{"formula": "methylated a-SiO₂ slab modeling SiOCH, bearing 2.8 Si-CH₃ groups and 1.4 OH groups per nm²", "case": "reaction [C2H3O2]* + Ru(acac)3 → acac* + [C2H3O2]Ru(acac)2 (Ru(acac)3 = tris(acetylacetonato)ruthenium) at a full inhibitor layer of acetic acid (bound by AcOH + OH* → C2H3O2* + H2O; 0.7 per nm²), 1.45 nm² cell", "xc": "r2SCAN+rVV10", "remark": "not checked against measurements; a higher saddle may lie on the way; an unconfirmed saddle; crowded by its periodic images; one patch of a glass that a learned potential made; the slab may have a lower form", "energy barrier with respect to the adsorbed state [eV]": 2.39}